1. Hf5Te4(1 1 0) (No. 87), 22.5 Å film: N12 average DOS within approximately ±0.2 eV of the Fermi level 0.553 states/eV per atom
2. Ta2TiO6 (P42/mnm), (001) surface, 4.4 Å film: r²SCAN largest local magnetic moment (spin contribution) 0.000 Bohr magnetons